Crystal, Symmetry, Theory, Ratio of absorption cross-section to particle volume for a small sphere suspended in water at wavelengths of 400 to 700 nm [μm²/μm³], Ratio of absorption cross-section to particle volume for a small sphere suspended in water at wavelengths of 700 to 1350 nm [μm²/μm³]
Ga4Pt3MgSr2, P-4m2, r2SCAN meta-GGA, 28, 5.4
MgPt6B3, Cm, r2SCAN meta-GGA, 15, 3.9
Au4Rh, I4/m, r2SCAN meta-GGA, 14, 3.9
ScPdCuSn, F-43m, r2SCAN meta-GGA, 17, 4.1
Sc3Ag2Sn, Cmmm, r2SCAN meta-GGA, 20, 8.3
Zr4AuC2S, P-6m2, r2SCAN meta-GGA, 17, 6.1
AuAgHf2, P4mm, r2SCAN meta-GGA, 10, 4.4
AlZn2Y, Cmcm, r2SCAN meta-GGA, 18, 5.9
CuCoTiHf, F-43m, r2SCAN meta-GGA, 17, 6.7
NiAgS2, R-3m, r2SCAN meta-GGA, 16, 8.5
Zn2Ca3Si2, C2/m, r2SCAN meta-GGA, 17, 7.8
Mg5SrSi3, Cmcm, r2SCAN meta-GGA, 7.5, 1.1
Zn11NiHf, C2/m, r2SCAN meta-GGA, 12, 5.0
SnLiK, I4/mmm, r2SCAN meta-GGA, 9.0, 20
Ba2Au4GaSn3, P-4m2, r2SCAN meta-GGA, 21, 6.5
Zr4Te5Se, C2/m, r2SCAN+rVV10, 20, 4.2
YFe3Ga2, P6/mmm, r2SCAN meta-GGA, 18, 5.1
PtLa5Sb2, Pbam, r2SCAN+rVV10, 20, 8.5
Sc2SbSe, Pnma, r2SCAN meta-GGA, 13, 9.2
Pd3CrH, Pm-3m, r2SCAN meta-GGA, 19, 6.3
ScMgIrZn, F-43m, r2SCAN meta-GGA, 18, 6.5
Ta4GeB, P4/mcc, r2SCAN meta-GGA, 11, 4.5
Pt3RuCa2Si4, P-4m2, r2SCAN meta-GGA, 21, 5.4
Al2Au5Ca, Immm, r2SCAN meta-GGA, 21, 2.8
SnTiHfC, P-6m2, r2SCAN meta-GGA, 13, 6.9
AgRu3Y4, P4/mmm, r2SCAN meta-GGA, 21, 7.1
CaY2Ge2, P4/mbm, r2SCAN meta-GGA, 14, 4.1
TaSeS, P3m1, r2SCAN+rVV10, 25, 6.0
YFe, R-3m, r2SCAN+rVV10, 15, 6.4
MgZnAl, Imma, r2SCAN meta-GGA, 6.2, 1.6
IrRhBaAs2, I-4m2, r2SCAN meta-GGA, 16, 9.1
InCa2, P6_3/mmc, r2SCAN meta-GGA, 34, 5.4